First-principles data

- amorphous InGaZnO4 (a-InGaZnO4), O atom (bonded to 2 In, 1 Ga and 1 Zn; 3.22 Å from the defect) at interstitial H (charge +1; as a hydroxyl; nearest metals In at 2.6 Å, In at 2.7 Å, Ga at 3.0 Å, Ga at 3.0 Å and Zn at 3.4 Å): LAK on r2SCAN geometries (remark: such values missed their lab check; a learned potential made the glass) C_Q (e²qQ/h) of ¹⁷O 2.63 MHz